crystal	method	shortest hafnium-silicon distance [Å]	shortest Si-Si interatomic distance [Å]
C49 hafnium disilicide	rev-vdW-DF2	2.695	2.419